Computed values

When Li5BiO (P21/c) is calculated with DFT (r2SCAN), the magnetization M is 0.00 μB/atom.

We ran DFT (r2SCAN) on tetragonal Fe₂CuTlSe₂S₂ (No. 119) and found that its magnetization M is 0.00 μB/atom.

We ran DFT (r2SCAN) on tetragonal Ru₂CaSr₃H₁₂ (No. 115) and found that its magnetization M is 0.00 μB/atom.

When tetragonal Pt₂NiCo₇ (No. 123) is calculated with DFT (r2SCAN), the magnetization M is 1.53 μB/atom.

When tetragonal Cu₃SiO₄ (No. 121) is calculated with r2SCAN+U, the magnetization M is 0.00 μB/atom.

When Ga2TeF4 (P21/c) is calculated with r2SCAN+rVV10, the magnetization M is 0.00 μB/atom.

We ran DFT (r2SCAN) on hexagonal PdCoGe (No. 189) and found that its magnetization M is 0.00 μB/atom.

When monoclinic TiAlScO₅ (No. 8) is calculated with DFT (r2SCAN), the magnetization M is 0.00 μB/atom.